DFT results

Calculations on a (101) thin film of Ag2In (about 8 Å thick ({610} on the underlying cubic axes)) with WC yield an E_vac − E_F of 4.16 eV.